First-principles data

## BaCu2GaSn (space group P4/nmm)
r²SCAN results
L* (CIELAB colour): 82
CIELAB a*: -1
CIE b*: 13
chroma C*: 13

## K2NaAlSb2 (space group Ibam)
r2SCAN+rVV10 results
K<sub>0</sub>: 22 GPa

## LiTlSrCl4 (space group P21/m)
r2SCAN+rVV10 results
E_above_hull: 54 meV per atom
cohesive energy: 3.76 eV atom⁻¹
density: 3.96 g/cm3
formation enthalpy with spin-orbit coupling: -2.135 eV atom⁻¹

## tetragonal Ca<sub>5</sub>Zn<sub>2</sub>Al (space group I4/mcm)
r²SCAN results
d<sub>NN</sub>(Zn–Zn): 2.47 Å
nearest-neighbour Ca–Zn distance: 3.20 Å
nearest-neighbour Ca–Al distance: 3.32 Å

## trigonal Y<sub>3</sub>Se<sub>2</sub> (space group P-3m1)
r2SCAN+rVV10 results
ρλ figure of merit along the worst transport axis: 30.1 ×10⁻¹⁶ Ω m²
transport spin polarisation: -22 %

## BaAu6In4 (space group P-6)
r²SCAN results
plasma energy: 4.74 eV
square root of the mean-square Fermi velocity: 6.56 ×10⁵ m/s
interconnect figure of merit ρλ: 15.8 ×10⁻¹⁶ Ω m²
ħω_p,min: 4.43 eV
ω<sub>p</sub>,max: 5.30 eV
resistivity × MFP along the best axis: 13.4 ×10⁻¹⁶ Ω m²

## orthorhombic MnAmO<sub>3</sub> (space group Pnma)
r2SCAN+U results
3d orbital population per Mn atom (occupied states): 4.9
occupied Mn 3d band center relative to the Fermi level: -4.54 eV
6d orbital population per Am atom (occupied states): 1.2
occupied Am 6d band center relative to the Fermi level: -4.79 eV
5f orbital population per Am atom (occupied states): 6.2
occupied Am 5f band center relative to the Fermi level: -0.87 eV

## La5InS8 (space group I-4)
r2SCAN shifted to the HSE06 gap results
theoretical absorption onset relative to the band gap: 0.55 eV
lowest photon energy with direct absorption coefficient α<sub>dir</sub> ≥ 10 μm⁻¹: 2.18 eV
direct absorption coefficient at 589 nm: 5.2 per μm
ideal PCE at 0.5 μm absorber thickness (direct transitions only): 16.2 %

## cubic GdRh<sub>4</sub>Cd (space group F-43m)
r²SCAN results
L* (CIELAB colour): 84
CIELAB a*: 1
CIE b*: 3
chroma C*: 3

## monoclinic Ba<sub>2</sub>AcPuO<sub>6</sub> (space group P2<sub>1</sub>/c)
r2SCAN+U results
nearest-neighbour Pu–O distance: 2.14 Å
nearest-neighbour Ac–O distance: 2.47 Å
nearest-neighbour Ba–O distance: 2.67 Å

## monoclinic C<sub>3</sub>H<sub>12</sub>Li<sub>2</sub>N<sub>6</sub>O<sub>7</sub>S (space group C2/c)
r2SCAN+rVV10 results
K<sub>0</sub>: 28 GPa

## tetragonal Li<sub>2</sub>TaNbOs<sub>2</sub>Si<sub>2</sub> (space group P-4m2)
r²SCAN results
electron effective mass in the ab plane: 0.34 m₀
electron effective mass along the c axis: 0.32 m₀

## tetragonal AcAgOS (space group P4/nmm)
r²SCAN results
11 component of the elastic stiffness tensor in Voigt notation: 148 GPa
12 component of the elastic stiffness tensor in Voigt notation: 47.0 GPa
13 component of the elastic stiffness tensor in Voigt notation: 52.1 GPa
33 component of the elastic stiffness tensor in Voigt notation: 89.3 GPa
44 component of the elastic stiffness tensor in Voigt notation: 33.0 GPa
66 component of the elastic stiffness tensor in Voigt notation: 42.4 GPa

## triclinic MgFe<sub>3</sub>(PO<sub>4</sub>)<sub>3</sub> (space group P1)
r2SCAN+U shifted to the HSE06 gap results
refractive index at 589 nm in a direction 36° from the b axis: 1.67
principal index of refraction at λ = 589 nm with vibration direction 15° from c: 1.70
refractive index at 589 nm for light polarized at 14° to a: 1.78

## FeNi12Sn3 (space group P4/mmm)
r²SCAN results
rigidity modulus: 90.5 GPa
Young's modulus E: 234 GPa
Poisson ratio: 0.30
density: 9.54 g/cm3
incompressibility K: 191 GPa
universal anisotropy factor A<sub>U</sub>: 0.41

## Na3Er2SbTe6 (space group C2/m)
r2SCAN+rVV10 results
enthalpy of formation: -1.21 eV atom⁻¹